DFT results

Ni (Fm-3m), adsorbed atomic O on the (111) surface, unreconstructed, with the A step (close-packed, with a square microfacet), on the vicinal (557) surface with terraces 12.0 Å wide, one O per 7.3 Å of step, with O at the step, in an hcp hollow, bonded to 2 Ni of the step's edge and 1 Ni of the terrace; r2SCAN+rVV10 on rescaled PBEsol geometries (remark: not checked against measurements; a single point with large forces left, so relaxing it would change the energy); energy relative to its best terrace site -0.17 eV
molybdenum (Im-3m), atomic carbon adsorbed on the (110) surface, unreconstructed, with the step along [1-11], on the vicinal (5 4 -1) surface with terraces 11.5 Å wide, one C per 8.1 Å of step, with C at the step, bonded to 2 Mo of the step's edge and 2 Mo of the terrace; DFT (PBEsol) (remark: not checked against measurements); energy relative to its best terrace site 0.04 eV